DFT results

HSE06@PBE predicts that rock-salt YN [Fm-3m] has a calculated bandgap energy of 1.28 eV. As measured, it has a band gap of 1.5 eV.